DFT results

Within DFT-r2SCAN, Y2Pt3AuGa4 (space group P-4m2) is found to have a reflectance (450 nm) of 46 %, a reflectance (550 nm) of 56 %, a reflectance (633 nm) of 61 % and a reflectance (650 nm) of 61 %.

Within DFT-r2SCAN, MgAu12Al6 (space group R-3) is found to have a reflectance (450 nm) of 64 %, a reflectance (550 nm) of 68 %, a reflectance (633 nm) of 71 % and a reflectance (650 nm) of 71 %.